Within optB88-vdW, intermetallic Au₄Ag₂Cd₃ (#12) (-2.4% biaxial strain in the (010) plane) is found to have an average DOS within approximately ±0.2 eV of the Fermi level of 0.315 states/eV per atom and a direction-averaged in-plane stress σip (positive for tension) of -2.410 GPa. Within PBEsol+DMFT, intermetallic Ni₃Fe₂Co₂ (#44) is found to have a computed bandgap of 0.0 eV. the cesium rubidium tungsten oxide CsRbWO₄ (#82) was studied in r²SCAN+rVV10 (remark: doubtful), where its mh* (harmonic average over directions) equals 7.714 m0. Within MS-B86bl, L12 Ni₃Ge is found to have an average DOS within approximately ±0.2 eV of the Fermi level of 0.593 states/eV per atom and a mean Fermi velocity ⟨vF⟩ of 1.562 10⁵ m/s.